First-principles data

[optB88-vdW on rev-vdW-DF2 geometries] bare Pt(111), ordered monolayer of the carboxylic acid C7H5F9O2 (R-COOH → RCOO* + ½ H2, R = 1H,1H,2H,2H-perfluorohexyl), 2.5 molecules per nm², 1 per cell (remark: this kind of calculation missed its lab check; such changes were mostly too negative; noisy by about 0.05 eV): coating-induced work function change = -0.12 eV
[optB88-vdW on rev-vdW-DF2 geometries] unmodified GaN (10-10) surface, ordered monolayer of the sulfonic acid C10H5F17O3S (R-SO3H → RSO3* + H*, R = 1H,1H,2H,2H-perfluorodecyl, H* on a surface anion), 2.03 molecules per nm², 1 per cell (remark: this kind of calculation missed its lab check; such changes were mostly too negative): Φ_coated − Φ_uncoated (step in E_vac at zero band bending) = 0.46 eV